DFT results

Formula	Space group	Case	Theory	Mean distance from Pt to its 6 nearest neighbours [Å]
Co2NiPtGe2Si2	Pmm2	1 + 1 superlattice	PBEsol	2.493